DFT results

Task: estimate the PET-MAD-S 1.6+D3(BJ) (machine-learned potential) result for Cs2ThI6 (space group P-3m1, no. 164) (remark: without LO-TO splitting).
Answer: top optical phonon 147 cm⁻¹

Q: What does MACE-MPA-0 (machine-learned potential) give for TaNb7 (space group I4/mmm) (remark: without LO-TO splitting)?
A: The top optical phonon is 208 cm⁻¹.

Task: estimate the PET-OMat-S (machine-learned potential) result for TaFeB4 (space group P6/mmm) (remark: without LO-TO splitting).
Answer: top optical phonon 788 cm⁻¹

Q: What does MACE-MPA-0 (machine-learned potential) give for FeSn4 (space group P4/mcc, no. 124) (remark: without LO-TO splitting)?
A: The top optical phonon is 164 cm⁻¹.

Task: estimate the PBEsol result for Ti3Au4Al (space group I4/mmm, no. 139) (remark: without LO-TO splitting).
Answer: top optical phonon 267 cm⁻¹

Task: estimate the PBEsol result for CaMgYZn (space group P4mm, no. 99) (remark: without LO-TO splitting).
Answer: top optical phonon 208 cm⁻¹

Task: estimate the PET-MAD-S 1.6 (machine-learned potential) result for CaCuBi (space group F-43m, no. 216) (remark: without LO-TO splitting).
Answer: top optical phonon 184 cm⁻¹

Task: estimate the PET-MAD-S 1.6 (machine-learned potential) result for LaYAg2 (space group Fm-3m, no. 225) (remark: without LO-TO splitting).
Answer: top optical phonon 120 cm⁻¹

Q: What does PBEsol give for Pd5CuIn4 (space group P4/mmm) (remark: without LO-TO splitting)?
A: The top optical phonon is 185 cm⁻¹.

Task: estimate the MACE-MPA-0 (machine-learned potential) result for LaAg8Te6 (space group R-3) (remark: without LO-TO splitting).
Answer: top optical phonon 141 cm⁻¹

Task: estimate the SevenNet-l3i5 (machine-learned potential) result for Hf2PdSi2 (space group Immm, no. 71) (remark: without LO-TO splitting).
Answer: top optical phonon 428 cm⁻¹

Task: estimate the PBEsol result for ZrTi2Fe3 (space group P4/mmm) (remark: without LO-TO splitting).
Answer: top optical phonon 364 cm⁻¹

Q: What does PET-OMat-S (machine-learned potential) give for Nb5AlSn2 (space group I4/mcm, no. 140) (remark: without LO-TO splitting)?
A: The top optical phonon is 432 cm⁻¹.

Task: estimate the rVV10 result for ScBi2SbSe6 (space group Cm, no. 8) (remark: without LO-TO splitting).
Answer: top optical phonon 221 cm⁻¹

Q: What does PBEsol give for MgNi2Al (space group P4/mmm, no. 123) (remark: without LO-TO splitting)?
A: The top optical phonon is 327 cm⁻¹.

Task: estimate the PBEsol result for In5P4Sb (space group Imm2) (remark: without LO-TO splitting).
Answer: top optical phonon 326 cm⁻¹